DFT (r2SCAN) gives the (110) surface of MgAuGa (Pnma) a surface energy γ of 0.9 J/m².
HSE06 with spin-orbit coupling where it matters, over all directions predicts that ZnGaAsS (R3m, no. 160) has a CBM effective mass of 0.15 mₑ.